[GGA-PBEsol] PdCu₃ (space group P6₃/mmc, no. 194): near-Fermi-level density of states (DOS, window half-width ≈ 0.2 eV) = 0.349 states/eV per atom